Task: estimate the r2SCAN+rVV10//rev-vdW-DF2 result for solid Al(C5H7O3)3 (C5H7O3 has SMILES COC(=O)C=C(C)[O-]) (molecular crystal, space group P-1, 2 formula units per primitive cell) (remark: the same calculation in rev-vdW-DF2 missed its lab check on differences between like compounds; melting and decomposition are ignored).
Answer: base-10 logarithm of the vapor pressure in Pa at 25 °C -5.2, base-10 logarithm of the vapor pressure in Pa at 75 °C -1.5, base-10 logarithm of the vapor pressure in Pa at 125 °C 1.2 and base-10 logarithm of the vapor pressure in Pa at 175 °C 3.3

Q: What does PBE0-D3(BJ)/SMD//B3LYP-D4 give for HF-induced splitting of TiF3-OTi(OH)3 (TiO2 model cluster) at its Ti–O bond under aqueous conditions (3 extra explicit H2O, [etchant] = 1 M, incoming ligand coordinates to the metal first) (remark: this method missed its lab check; includes the metal's uptake of water; the metal may hold too few waters; forms with a further bridge, which can be much lower, were left out)?
A: The Gibbs energy change ΔG for forming the prereaction complex from the separated reactants at 25 °C is -21.2 kJ/mol, the Gibbs free energy of the first transition state (Ti-F bond formation and H transfer) relative to the separated reactants at 25 °C is 10.9 kJ/mol, the ΔG(INT1) at 25 °C relative to separated reactants (scissile bond intact, incoming non-water ligand coordinated to the metal) is -48.9 kJ/mol, the G_rel of the 2nd TS (H transfer, 25 °C, reference: reactants at infinite separation) is -21.8 kJ/mol, the Gibbs free energy of the second intermediate (bond intact, new non-water ligand on the metal) relative to the separated reactants at 25 °C is -24.9 kJ/mol and the ΔG‡ for Ti-O bond cleavage via TS3 measured from the separated reactants at 25 °C is 1.0 kJ/mol.